Computed values

We ran r2SCAN+rVV10 on the thallium cerium sulfide TlCe2S6 [Immm, orthorhombic] and found that its S–S nearest-neighbor distance is 2.07 Å, its dNN(Ce–S) is 2.80 Å and its dNN(Tl–S) is 3.31 Å.

We ran r2SCAN on Ca4AcO(BO3)3 [Cm, monoclinic] and found that its dNN(B–O) is 1.37 Å, its dNN(Ca–O) is 2.27 Å and its dNN(Ac–O) is 2.38 Å.

We ran r2SCAN on K2Pt(IO3)6 [R-3, rhombohedral] and found that its dNN(I–O) is 1.81 Å, its dNN(Pt–O) is 2.00 Å and its dNN(K–O) is 2.78 Å.

When Y6Fe2Sb [Immm] is calculated with r2SCAN, the Fe–Fe nearest-neighbor distance is 2.19 Å, the dNN(Y–Fe) is 2.85 Å and the dNN(Y–Sb) is 3.12 Å.

When the holmium nickel silicide Ho2Ni3Si5 [Ibam, orthorhombic] is calculated with r2SCAN, the dNN(Ni–Si) is 2.26 Å and the dNN(Ho–Si) is 2.84 Å.

We ran r2SCAN+rVV10 on intermetallic Gd5Bi3 [P63/mcm, hexagonal] and found that its dNN(Gd–Bi) is 3.14 Å and its Gd–Gd nearest-neighbor distance is 3.20 Å.

We ran r2SCAN on intermetallic ZrNbCo [Ima2, orthorhombic] and found that its Co–Co nearest-neighbor distance is 2.61 Å, its dNN(Nb–Co) is 2.62 Å and its dNN(Zr–Co) is 2.66 Å.

When C8H8OS2 [P21, monoclinic] is calculated with r2SCAN+rVV10, the dNN(C–H) is 1.08 Å, the C–C nearest-neighbor distance is 1.39 Å, the dNN(O–S) is 1.49 Å and the dNN(C–S) is 1.85 Å.

We ran r2SCAN+U on the manganese tin fluoride MnSnF6 [P312, trigonal] and found that its dNN(Sn–F) is 1.98 Å and its dNN(Mn–F) is 2.12 Å.

We ran r2SCAN on Ba2Ag2In [Immm] and found that its Ag–Ag nearest-neighbor distance is 2.95 Å, its dNN(Ag–In) is 3.00 Å and its dNN(Ba–Ag) is 3.46 Å.

We ran r2SCAN on the magnesium nickel germanide Mg6Ni16Ge7 [Fm-3m, cubic] and found that its dNN(Ni–Ge) is 2.33 Å and its dNN(Mg–Ni) is 2.77 Å.

We ran r2SCAN on La10Y9S27 [C2/m] and found that its dNN(Y–S) is 2.67 Å and its dNN(La–S) is 2.88 Å.